{"formula": "KBiTe2", "sg": "#166", "xc": "DFT (PBE)", "density [g/cm³]": 5.490, "mean distance to the nearest neighbour [Å]": 3.283, "lattice constant a [Å]": 4.597, "lattice constant c [Å]": 24.95, "mean distance from the Te site to its 6 nearest neighbours [Å]": 3.381}